{"compound": "the reaction NiCp2* → Ni(cyclo[CCHCHCHCH])(Cp)* + H* on Al-terminated Ni2Al3(10-11)", "method": "rev-vdW-DF2", "remark": "this method puts whole depositions too far uphill", "ΔE of reaction with adsorbates at infinite separation [eV]": -2.39}
{"compound": "amorphous SiO2 with 4.1 OH/nm²", "system": "gain peak (mostly the O-H stretch of hydrogen-bonded OH bonded to Hf and Si) in the infrared difference spectrum (after less before, reacting groups only, field normal to the surface, 20 cm-1 line width) of the step O-H* + (O)2Hf(NEtMe)2* → (O)3Hf(NEtMe)* + HNEtMe (earlier: Hf(NEtMe)4 binds at O-H and loses NEtMe as HNEtMe, then the grafted group loses NEtMe as HNEtMe to another O-H), simulation cell of 1.5 nm²", "method": "r2SCAN+rVV10", "remark": "not checked against measurements; one small patch, and a learned potential made the glass; the product may have lower forms", "per-cell gain in infrared absorption intensity, given as that of one equally tall line [km/mol]": 5.8}